DFT results

At the r2SCAN+D4 level, the (211) surface of YCuI4 (P4/nbm) shows a surface energy σ of 0.16 J m⁻². At the r2SCAN meta-GGA level, the (0001) surface plane of AcAl3 (P6_3/mmc) shows a surface energy σ of 1.16 J m⁻². According to DFT-LDA, the (110) surface plane of ZrIrZn (Cmcm) has a surface energy σ of 1.95 J m⁻². According to r2SCAN meta-GGA, the (001) surface plane of Ga2Nb3O8 (Cm) (remark: may be polar) has a surface energy σ of 0.69 J m⁻². According to r2SCAN meta-GGA, the (001) surface plane of K3TiS3 (Cmce) has a surface energy σ of 0.21 J m⁻². At the r2SCAN meta-GGA level, the (110) surface plane of calcium pyroantimonate (Fd-3m) (remark: may be polar) shows a surface energy σ of 1.71 J m⁻². According to r2SCAN meta-GGA, the (11-20) surface plane of YZrRe3Ir (P6_3mc) has a surface energy σ of 2.57 J m⁻². At the r2SCAN meta-GGA level, the (102) surface plane of Li2Ca4SiTe3 (Pmmn) shows a surface energy σ of 0.49 J m⁻². At the r2SCAN+rVV10 level, the (131) surface plane of Na2SnS3 (C2/m) shows a surface energy σ of 0.42 J m⁻². According to r2SCAN meta-GGA, the (021) surface plane of Zr4NbSi4 (Pnma) has a surface energy σ of 2.07 J m⁻². At the r2SCAN meta-GGA level, the (21-31) surface of Ba4Zn4Ge19 (R3c) (remark: may be polar) shows a surface energy σ of 0.81 J m⁻². According to r2SCAN meta-GGA, the (100) surface plane of In2Cr3O12 (P2_13) (without spin polarization) has a surface energy σ of 0.62 J m⁻². At the r2SCAN meta-GGA level, the (51-2) surface plane of Hf2Zn2GeSi (C2/m) shows a surface energy σ of 1.36 J m⁻². According to r2SCAN meta-GGA, the (130) surface plane of RhNbO4 (Pbcn) has a surface energy σ of 1.51 J m⁻². According to r2SCAN meta-GGA, the (10-10) surface plane of Mg3Pt3Au2B (P-62m) has a surface energy σ of 1.24 J m⁻². At the r2SCAN meta-GGA level, the (104) surface of MgAl6SiAs8 (P-421m) shows a surface energy σ of 0.82 J m⁻².